Calculated properties

hydroxylated α-Al$_{2}$O$_{3}$(0001) slab bearing 15.3 bridging OH per square nanometer of surface, band of the symmetric C-H stretch of CH3 bonded to Si (3 modes per cell) at the reacting site before the step O-SiMe3* + Al2Me6 → O-Al2Me5* + SiMe4 (earlier: SiMe3(NMe2) binds at O-H and loses NMe2 as HNMe2), simulation cell of 1.4 nm² by rev-vdW-DF2 -> mean bond length ⟨r⟩ of the stretching bonds 1.104 Å
amorphous HfO$_{2}$ with 6.7 OH groups/nm², C atom (in C4H10O3P; bonded to 2 H and 2 C; one of 2 alike) of reacted BuPO3H2 (split into C4H10O3P (on Hf) and H (on O)), surface coverage 0.42 nm⁻² by PBEsol ΔSCF on r2SCAN+rVV10 geometries (remark: not checked against measurements; one small patch, and a learned potential made the glass; other products may be lower) -> core-level C 1s binding-energy shift (relative to C bonded to 2 H and 2 C in gaseous BuPO3H2, a mean over 2 such atoms) -0.97 eV